* CuMn2AsSe4 (Cm), +1% biaxial strain in the (001) plane: GGA-PBEsol net magnetization 0.00 Bohr magnetons per atom
* Li2MnTa3O8 (R3m), +3% uniaxial strain along [0001]: PW91 net magnetization 0.32 Bohr magnetons per atom
* CdMnCl4, sheet, +2.4% biaxial strain in its plane: GGA-PBE net magnetization 0.83 Bohr magnetons per atom
* CaRuO2S (P4/mmm): AM05 (remark: doubtful) net magnetization 0.13 Bohr magnetons per atom